Task: estimate the DFT-HSE06 result for the O vacancy in MgO (in the q = +2 charge state) (remark: a lower structure may have been missed; this charge state may not be the stable one).
Answer: vacancy–Mg distance (6 nearest Mg atoms) 2.27 Å